DFT results

| Crystal | Symmetry | Method | Enthalpy of formation [eV/atom] | experimental value |
|---|---|---|---|---|
| Fe<sub>3</sub>GeTe<sub>2</sub> | P6<sub>3</sub>/mmc | r2SCAN | -0.07 | - |
| spinel Ni<sub>3</sub>S<sub>4</sub> | - | r2SCAN | -0.48 | formation enthalpy -301.2 kJ/mol (298 K) |